DFT results

HSE run on tetragonal Sc3Pd2 (P4/mbm, No. 127) (remark: doubtful: it includes the strain energy of another functional's geometry) finished: energy of formation = -0.8 eV per atom
GGA-PBEsol run on monoclinic Zr8Ir5RhCo2 (Cm, No. 8) finished: energy of formation = -0.7 eV per atom
optB88-vdW run on tetragonal Cs2AgAuCl6 (I4/mmm, No. 139) finished: energy of formation = -1.5 eV per atom
r²SCAN run on monoclinic Zr6C3N (C2, No. 5) finished: energy of formation = -1.1 eV per atom
GGA-PBEsol run on orthorhombic BaCaHgBi2 (Cmc21, No. 36) finished: energy of formation = -0.8 eV per atom
PET-MAD-S 1.6 (machine-learned potential) run on Ba4Pt8AsP3 (C222) finished: energy of formation = -1.1 eV per atom
optB88-vdW run on rhombohedral Sc4HfN4 (R-3m, No. 166) (remark: doubtful: it includes the strain energy of another functional's geometry) finished: energy of formation = -2.0 eV per atom
PBEsol+D3(BJ) run on monoclinic Cs2SrSn2Se4 (C2/m, No. 12) (remark: doubtful: it includes the strain energy of another functional's geometry) finished: energy of formation = -1.2 eV per atom